Crystal	Space group	Functional	Volume per atom [Å^3/atom]
AgCd<sub>2</sub>Cu<sub>3</sub>Se<sub>8</sub>Sn<sub>2</sub>	C2, #5	PET-OMat-S (machine-learned potential)	26.2